DFT results

When WSSe (P3m1) (+1.5% strain applied along the [11-20] axis) is calculated with PBE+D3(BJ), the mean electron effective mass is 0.44 m_e.